Formula; Symmetry; System; Theory; Remark; Result
ZrHfO4; Pc; (H_{i} + La_{Zr}) complex, polar o-phase, Hf/Zr on alternating (001) planes, q = 0, defect point group C1; HSE06 at r²SCAN's lattice; -; "H–O bond length at the defect 0.969 angstrom; H···A distance (A = nearest acceptor faced by the defect H, here O) 1.911 angstrom"
O abstraction from N2O* forming N2* and O* on Mo(110) functionalized with 2.3 acac per nm²; -; 1.75 nm² cell, acac: acetylacetonate; harmonic transition-state theory on RPBE//rev-vdW-DF2; "the layer rearranges into a higher form than its reference, and a lower one may exist; the layer has a lower arrangement that the search missed"; log10(k_rev/s⁻¹) at 300 °C, per site at unit coverages -11.7